Computed values

| compound | space group | theory | result |
|---|---|---|---|
| NaLiAu2F8 | C2/m, monoclinic | DFT (r2SCAN) | mean Li–neighbor distance (6 nearest neighbors) 2.140 Å; mean Na–neighbor distance (6 nearest neighbors) 2.274 Å |
| NaLiLaScTe4 | P2/m, monoclinic | DFT (r2SCAN) | mean Li–neighbor distance (6 nearest neighbors) 3.049 Å; mean Na–neighbor distance (6 nearest neighbors) 3.263 Å |
| Na2LiN9 | C2/m, monoclinic | DFT (r2SCAN) | mean Li–neighbor distance (6 nearest neighbors) 2.296 Å; mean Na–neighbor distance (6 nearest neighbors) 2.468 Å |
| Li3TaO4 | C2/m, monoclinic | DFT (r2SCAN) | mean Li–neighbor distance (6 nearest neighbors) 2.152 Å |
| RbLi2O3 | Imm2 | DFT (r2SCAN) | mean Li–neighbor distance (6 nearest neighbors) 2.097 Å |
| Na2LiAgBe4Sb4 | C2/m, monoclinic | DFT (PBEsol) | mean Li–neighbor distance (6 nearest neighbors) 2.690 Å; mean Ag–neighbor distance (6 nearest neighbors) 2.644 Å |